- amorphous SiO₂ with 4.1 OH/nm², RuO4 adsorbed on a full inhibitor layer of (dimethylamino)trimethylsilane (bound by SiMe3(NMe2) + H* → SiC3H9* + C2H7N; 2.8 per nm²), 1.45 nm² periodic slab model: transition-state theory on r2SCAN+rVV10 (remark: not checked against measurements; one patch of a glass that a learned potential made; the slab has a lower form; with estimated vibrations) Arrhenius activation energy for molecular desorption (250 °C) 0.34 eV, log10 of the pre-exponential factor for molecular desorption in s⁻¹ at 250 °C 15.4, log10 of the first-order rate constant for molecular desorption in s⁻¹ at 150 °C 11.4, log10 of the first-order rate constant for molecular desorption in s⁻¹ at 250 °C 12.1, log10 of the first-order rate constant for molecular desorption in s⁻¹ at 350 °C 12.7
- amorphous Si3N4 with 4.3 NH2 and 4.3 NH per nm², bis(2,4-dimethylpentadienyl)ruthenium adsorbed, 1.16 nm² cell: transition-state theory on optB88-vdW//r2SCAN+rVV10 (remark: not checked against measurements; one patch of a glass that a learned potential made; the slab has a lower form) Arrhenius activation energy for molecular desorption (250 °C) 0.91 eV, log10 of the first-order rate constant for molecular desorption in s⁻¹ at 150 °C 6.8, log10 of the first-order rate constant for molecular desorption in s⁻¹ at 250 °C 8.9, log10 of the first-order rate constant for molecular desorption in s⁻¹ at 350 °C 10.3, log10 of the first-order rate constant for molecular desorption in s⁻¹ at 450 °C 11.3
- clean tungsten (110) surface, methoxo(methyl)bis(methylcyclopentadienyl)hafnium adsorbed on a full inhibitor layer of butanethiol (bound by BuSH → C4H9* + S* + ½ H2; 2.7 per nm²), less one molecule per cell,, 1.48 nm² periodic slab model: transition-state theory on r2SCAN+rVV10 (remark: not checked against measurements; with estimated vibrations) Arrhenius activation energy for molecular desorption (250 °C) 1.00 eV, log10 of the pre-exponential factor for molecular desorption in s⁻¹ at 250 °C 18.8, log10 of the first-order rate constant for molecular desorption in s⁻¹ at 150 °C 6.8, log10 of the first-order rate constant for molecular desorption in s⁻¹ at 250 °C 9.1, log10 of the first-order rate constant for molecular desorption in s⁻¹ at 350 °C 10.6